First-principles data

formula; symmetry; system; functional; remark; CBM effective mass [m_0]; expt.
orthorhombic ordered Si0.5Ge0.5; #44; +1.6% axial strain along [100] at fixed cross-section; PBEsol; doubtful: the gap is so narrow that the bands may be inverted; 0.27; -
TiWO5; I4mm; on the lattice of HfWO5; PBE; doubtful; 0.39; -
Hg3Zn2S3Se2; Cm; -; r2SCAN; -; 0.06; -
tetragonal ordered Hf0.5Zr0.25Ti0.25O2; #121; [100] axis strained uniaxially by +0.8%; GLLB-SC; -; 3.42; -
CdZnTe2; P3m1; +1.5% biaxial strain in the (0001) plane; PBE+D3(BJ); -; 0.08; -
Ba2BiTaO6; Amm2; -; PBEsol; doubtful; 7.37; -
8H-ZnS; P63mc; -1.6% biaxial strain in the (0001) plane; PBE; -; 0.17; unstrained ZnS (phase not stated): electron mass 0.28 m_e (300 K)
tetragonal ordered Hf0.5Ti0.5O2; #119; under biaxial strain of +2.4% in the (001) plane; r2SCAN; -; 0.81; -